Compound  Space group  Case  Functional  net spin moment [μB/atom]
RbCrSe2  R-3m  spins up-up-down-down  SCAN0  0.00
HfFeCu4  F-43m  -  PBEsol  0.34
Co3Ir  Pm-3m  -  r2SCAN  1.73
Co3Pd4Ni  Pmm2  +1% uniaxial strain along [010]  r2SCAN  1.03